Calculated properties

crystal & symmetry & case & method & remark & result \\
\hline
Y-doped GaSb (F-43m, 5.5×10²⁰ cm⁻³, 3.12% of Ga sites substituted) & - & periodic array of neutral dopants, at the undoped r2SCAN+rVV10 lattice, site symmetry 3m, no spin-orbit coupling & LAK on r2SCAN geometries & not checked against measurements; another form is close in energy, and other methods may prefer it & height of the L valley above the bottom of the conduction band in the pure host 0.126 eV; doping-induced change in the conduction valley offset E_L − E_c -0.054 eV; energy separation of the Δ valley at 0.81 ΓX from the conduction band edge in the undoped material 0.455 eV; change with doping in the height above the conduction band edge of the valley lying 0.81 of the way from Γ to X -0.182 eV \\
(CH3)3SiCl adsorbed on bare Ni(100) & - & coverage 1.04 per nm², reacted: split into SiC3H9 (on Ni) and Cl (on Ni), 1 Si-Cl bond opened & vdW-DF2 & the same calculation in r2SCAN+rVV10 missed its lab check; other products may be lower & adsorption energy of the reacted state relative to the gas-phase molecule (negative if exothermic) -0.81 eV \\
amorphous In-Ga-Zn oxide (In:Ga:Zn = 1:1:2) & - & O atom (neighbours Ga at 1.83 Å (which has 4 O), Zn at 2.07 Å (4 O), In at 2.16 Å (6 O), In at 2.29 Å (6 O)), defect-free, quenched sample 8, 1 eV broadening, energy scale calibrated to ZnO's measured peak & r2SCAN with a full core hole & not checked against measurements; a learned potential made the glass & O K-edge σ_abs at peak 1 of 4 1.11 Mb; oxygen K-edge photoabsorption cross section at peak 2 of 4 1.23 Mb; O K-edge XAS peak height (absolute cross section, 3rd of 4 peaks) 0.57 Mb; σ_peak (O K-edge, peak 4 of 4) 0.33 Mb \\
a-InZnO (In:Zn = 2:1) & - & O atom (bonded to 3 In and 1 Zn at 1.97 to 2.37 Å), defect-free, quenched sample 7 & LAK on r2SCAN geometries & such values missed their lab check; a learned potential made the glass & nuclear quadrupole coupling constant C_Q of ¹⁷O -3.45 MHz \\
Nb4N3 & I4/mmm & substitutional In impurity at the Nb site (InNb), the lowest of the inequivalent sites & PBEsol on r2SCAN geometries & not checked against measurements & solution energy of In relative to bulk In and bulk Nb 3.73 eV \\
dissociation of adsorbed C2H4 into adsorbed CH2CH and H on Ir(100) & - & - & rev-vdW-DF2 & this method missed its lab check & barrier height from the adsorbed reactant to the transition state 0.29 eV; transition-state energy referenced to the vapour-phase reactant -1.39 eV \\
interstitial hydrogen near the interface of a HfO2/SiO2 stack on Si0.75Ge0.25(001) strained to the Si lattice & - & 0.6 Å into the Si0.75Ge0.25 from interface 1, the upper (001) face of Si0.75Ge0.25 against SiO2, bonded to 2 Si at charge +1, bonded to 1 Si at charge -1 & HSE06 & one site in one model; its rebonding leaves an atom further out short of a bond & net spin magnetic moment in charge state -1 0.00 μB; nearest-neighbour distance of the H atom (H–Si), q = -1 1.526 Å; IAO charge of the H atom, charge state -1 -0.16 e \\
hydroxylated anatase TiO2(001) with 4.7 terminal OH/nm² & - & reaction O-TiF3* + H2O → O-TiF2(OH)* + HF (co-reactant's ligand exchange; following O-H* + TiF4 → O-TiF3* + HF; the grafted Ti is bonded to one O and one OH of the surface), 1.28 nm² cell & rev-vdW-DF2//r2SCAN+rVV10 & r2SCAN+rVV10 missed its lab check on barriers & ΔE‡ (from the adsorbed state) 0.74 eV; E_TS relative to separated reactants 0.16 eV; reverse activation energy from the adsorbed products 0.09 eV; max(E_j − E_i) over all states i and later states j of the reaction path, including the desorbed state 1.02 eV \\
gas-phase reaction Zr(N(CH3)2)4 + Al(CH3)3 → Zr(N(CH3)2)3(CH3) + Al(N(CH3)2)(CH3)2 & - & - & collision-limit rate theory on ωB97M-V//ωB97X-D3(BJ) & not checked against measurements; no saddle was found, and the real rate may be far lower; the pair may be trapped as a complex & decadic logarithm of an upper limit on the probability that a collision results in reaction at 100 °C in the high-pressure limit -0.9; decadic logarithm of an upper limit on the probability that a collision results in reaction at 200 °C in the high-pressure limit -0.7; decadic logarithm of an upper limit on the probability that a collision results in reaction at 300 °C in the high-pressure limit -0.6; decadic logarithm of an upper limit on the probability that a collision results in reaction at 400 °C in the high-pressure limit -0.5 \\
clean InSb(110) surface & - & reaction Sb(CH3)3(g) → Sb(CH3)2* + CH3* (dissociative adsorption; Sb(CH3)2 goes to the Sb atom and CH3 to the In atom) at two bonded surface atoms (bare In and bare Sb), 1.80 nm² cell & transition-state theory on RPBE//r2SCAN+rVV10 & r2SCAN+rVV10 missed its lab check on barriers & log10 of the reaction rate per free site in s⁻¹ from the gas at 1 Torr and 300 °C -15.4; log10 of the reaction rate per free site in s⁻¹ from the gas at 1 Torr and 400 °C -13.0; log10 of the reaction rate per free site in s⁻¹ from the gas at 1 Torr and 500 °C -11.2 \\
the gas-phase ligand exchange Mo((CH3)3CN)2Cl2 + Si2H6 → MoH((CH3)3CN)2Cl + SiH3SiH2Cl & - & - & ωB97M-V//ωB97X-D3(BJ) & not checked against measurements & ΔH_r(T = 298 K) 32.4 kJ mol⁻¹; reaction Gibbs energy Δ_rG at 100 °C and 1 bar 23.2 kJ mol⁻¹; reaction Gibbs energy Δ_rG at 200 °C and 1 bar 20.7 kJ mol⁻¹; reaction Gibbs energy Δ_rG at 300 °C and 1 bar 18.2 kJ mol⁻¹; reaction Gibbs energy Δ_rG at 400 °C and 1 bar 15.6 kJ mol⁻¹ \\
MoO2Br2* + Zn* → MoO2Br* + ZnBr* over Mo(110) at an Zn precoverage of 14.3 per nm² & - & 1.12 nm² cell & rev-vdW-DF2 & - & r(Mo···Br) of the scissile bond in the transition structure 3.48 Å; transition-state Br–Zn distance for the bond being formed 2.67 Å; net charge on the adsorbate at the saddle point (Bader partitioning) -0.81 e \\
elementary step CH3CCH* → CH2CCH* + H* at the Hf/N-terminated (100) surface of HfN & - & - & optB88-vdW//rev-vdW-DF2 & not checked against measurements & ΔE_r (each adsorbed species calculated separately) -0.31 eV \\
gaseous AlH(NEtMe2) & - & name: (ethyldimethylamine)hydridoaluminium & G0W0@ωB97X-D3(BJ)//ωB97X-D3(BJ) & not checked against measurements & ionisation energy of occupied level 2, counted from the highest, degenerate levels grouped 10.1 eV; ionisation energy of occupied level 3, counted from the highest, degenerate levels grouped 12.1 eV; ionisation energy of occupied level 4, counted from the highest, degenerate levels grouped 13.0 eV; ionisation energy of occupied level 5, counted from the highest, degenerate levels grouped 13.3 eV; ionisation energy of occupied level 6, counted from the highest, degenerate levels grouped 13.7 eV; ionisation energy of occupied level 7, counted from the highest, degenerate levels grouped 14.0 eV \\
gaseous W(CO)4(NMe3) & - & name: tetracarbonyl(trimethylamine)tungsten & ωB97M-V//ωB97X-D3(BJ) & - & cation energy change on optimisation from the neutral molecule's geometry (cation isomerises) -0.36 eV; negative-ion energy change on relaxing from the neutral's geometry -0.34 eV \\
surface-hydroxylated α-Al2O3(0001) with bridge-bonded OH at an areal density of 15.3 nm⁻² & - & band of the Al-O stretch of OH bonded to two Al (4 modes per cell) at the reacting site after the step O-H* + MoOCl4 → O-MoOCl3* + HCl, 1.4 nm² cell & r2SCAN+rVV10 & such values missed their lab check in r2SCAN+rVV10; the product may have lower forms; less sure, as it couples to atoms that were held & ν̃_harm of the band's lowest-wavenumber component 669 cm⁻¹; harmonic frequency ω of the band's highest-frequency mode 723 cm⁻¹; harmonic vibrational wavenumber for light polarised along the surface normal 696 cm⁻¹; harmonic wavenumber for an electric field parallel to the surface 689 cm⁻¹ \\
short-circuited W(110)/Hf0.5Zr0.5O2(001)/W(110) capacitor with a polar Pca2_1 film & - & 8 cation planes thick, ordered alloy, bcc W strained to fit the film, abrupt single-domain model, polarization counted from cubic fluorite, with Mo in place of all the outermost cations and 1 O added for each outermost cation at its top interface, polarized away from the top interface & PBEsol on r2SCAN+rVV10 geometries & the same calculation in HSE06 missed its lab check; sensitive to spin & n-type SBH (polarization away from the interface) 1.91 eV; conduction-band offset from the electrode Fermi level (P toward the interface) 1.74 eV; hole barrier Φ_h at the interface with negative bound polarization charge 2.16 eV; Φ_p (P pointing toward the interface) 2.32 eV \\
monoclinic hafnia & P2_1/c & La–Li complex (La_{Hf}–Li_{i}), charge +2, spin 1, about C1 symmetry, nucleus: O with 1 Li at 2.03 Å, 2 Hf at 2.08 to 2.30 Å, 1 O at 2.22 Å and 1 La at 2.38 Å, with the most spin & DD-PBE0 on HSE06 geometries & - & a_iso(¹⁷O) -32.4 MHz; uniaxial hyperfine constant b of the oxygen-17 nucleus (A∥ = a + 2b) -41.8 MHz; quadrupolar coupling constant χ of oxygen-17 -8.71 MHz; net spin within the atom's Voronoi cell 0.526 electrons \\
a-InZnO (In:Zn = 1:2) & - & In atom (bonded to 5 O and 1 H; to 5 O without the defect; 2.18 Å from the defect) at interstitial H (charge -1; as H on metal; nearest metals Zn at 1.6 Å, In at 2.2 Å, Zn at 2.4 Å, Zn at 3.1 Å and In at 3.3 Å) & HSE06 on r2SCAN geometries & such values missed their lab check, which had only other elements; a learned potential made the glass; usually not the lowest form at this charge & nuclear quadrupole interaction constant C_Q(¹¹⁵In) 328 MHz \\
In3AlAs4 & P-43m & Au on In's site, an ordered alloy, in the growth that favours it most, with chemical potentials relative to the elements of 0 eV for Au and -0.69 eV for In & r2SCAN+rVV10 with HSE06 band edges & the defect may not keep this charge in a larger cell; not checked against measurements & formation energy in the +2 charge state with the Fermi level at the valence band maximum 2.25 eV \\
gaseous [NbCl5]2 & - & name: niobium pentachloride dimer & binary-encounter-Bethe (BEB) theory on G0W0 levels//ωB97X-D3(BJ) & not checked against measurements & σ_max (total electron-impact ionization) 42.9 Å²; electron kinetic energy at the ionisation cross-section peak (E_peak) 69 eV \\
reactant complex of the gas-phase abstraction Ru(cymene)(chd) + CH3 → Ru(cyclo[C(CH(CH3)2)CHCHC(CH2)CHCH])(chd) + CH4 & - & doublet; chd: 1,3-cyclohexadiene, cymene: p-cymene & ωB97X-D3(BJ) & - & entropy minus the summed entropies of the isolated reactants, all at 1 bar and 298 K -104.0 J/(mol K); net Hirshfeld charge on the first reactant moiety -0.01 e; spin density summed over the first reactant's atoms 0.03 \\
H-covered Ge(110) with one adatom bound to each topmost Ge & - & etch step (*Ge)(*GeH)2Ge(OH) + HF(g) → (*Ge)(*GeH)GeF(OH) + *GeH2 (HF breaking the Ge-Ge chain bond), 1.36 nm² cell & transition-state theory on RPBE//r2SCAN+rVV10 & r2SCAN+rVV10 missed its lab check on barriers & log10 of the reaction rate per free site in s⁻¹ from the gas phase at 1 Torr and 25 °C -27.4; log10 of the reaction rate per free site in s⁻¹ from the gas phase at 1 Torr and 250 °C -14.5; log10 of the reaction rate per free site in s⁻¹ from the gas phase at 1 Torr and 600 °C -7.5; log10(k/s⁻¹) for barrier crossing from the adsorbed state at 25 °C -22.2; log10(k/s⁻¹) for barrier crossing from the adsorbed state at 250 °C -7.5; log10(k/s⁻¹) for barrier crossing from the adsorbed state at 600 °C 0.5 \\
CF2C(O)CHC(CF)O adsorbed on Al/Cu-terminated θ-CuAl2(101) & - & - & rev-vdW-DF2 & - & q_Bader(ads) -2.74 e; ΔWF on adsorption, 1.88 nm² per adsorbate 0.11 eV; highest harmonic vibrational frequency of the adsorbate 3105 cm⁻¹ \\